First-principles data

compound & space group & case & functional & remark & μ$_{spin}$(Sm) [μ_B] & measured \\
\hline
alpha-Sm & - & - & revPBE & 4f moments left out & 0.00 & ordered moment = 0.1 μB (rhombohedral, for Sm) \\
rock-salt SmTe & Fm-3m & 4f electrons in the valence & DFT (PBEsol) & - & 5.73 & - \\